Calculated properties

gaseous O2CH⁺, singlet, rearranged, cation of: the neutral radical of the formato ligand by ωB97X-D3(BJ) → zero point energy (ZPE) 0.591 eV